Computed values

Task: estimate the r2SCAN result for SrRhCuIn [R3m].
Answer: bulk elastic modulus 59 GPa

Q: What does r2SCAN give for tetragonal DyNi2Si2 [I4/mmm]?
A: The bulk elastic modulus is 148 GPa.

Q: What does r2SCAN give for tetragonal ordered Ba0.5Sr0.5F2 [P4/mmm]?
A: The bulk elastic modulus is 67 GPa.

Q: What does r2SCAN give for trigonal Li3CeBi2 [P-3m1]?
A: The bulk elastic modulus is 39 GPa.

Q: What does r2SCAN give for Y2MgRhO6 [P21/c]?
A: The bulk elastic modulus is 179 GPa.

Q: What does r2SCAN give for tetragonal Er5Au2Sb [I4/mcm]?
A: The bulk elastic modulus is 74 GPa.

Q: What does r2SCAN give for YCo2Sn2 [P21/m]?
A: The bulk elastic modulus is 86 GPa.

Task: estimate the r2SCAN result for tetragonal CaPd2Zn9 [I4_1/amd].
Answer: bulk elastic modulus 95 GPa

Task: estimate the r2SCAN+rVV10 result for triclinic C10H9BrCuNS [P-1].
Answer: bulk elastic modulus 12 GPa

Task: estimate the r2SCAN+rVV10 result for PbS [P21/m].
Answer: bulk elastic modulus 26 GPa
Experiment gives PbS (Fm-3m) a bulk modulus of 52.8 GPa.

Task: estimate the r2SCAN result for NH4CaCl3 [Pmc21].
Answer: bulk elastic modulus 28 GPa

Task: estimate the r2SCAN result for rhombohedral Zr6RhZn [R-3].
Answer: bulk elastic modulus 104 GPa

Q: What does r2SCAN give for tetragonal NbRhPdCu [I-4m2]?
A: The bulk elastic modulus is 222 GPa.

Q: What does r2SCAN+rVV10 give for Ba2ZnAs2 [Cmc21]?
A: The bulk elastic modulus is 36 GPa.

Task: estimate the r2SCAN result for hexagonal Y2ZrIr3 [P6_3/mmc].
Answer: bulk elastic modulus 161 GPa

Task: estimate the r2SCAN result for tetragonal TiGeO4 [I-4m2].
Answer: bulk elastic modulus 204 GPa